Calculated properties

Formula	Space group	Method	Number of electrons in occupied 3d states per Fe atom	Centroid of the occupied Fe 3d PDOS (E<sub>VBM</sub> = 0) [eV]	Number of electrons in occupied 2p states per O atom	Centroid of the occupied O 2p PDOS (E<sub>VBM</sub> = 0) [eV]
Rb2TlFeO4	I-4	r2SCAN+U	5.7	-4.85	5.1	-1.85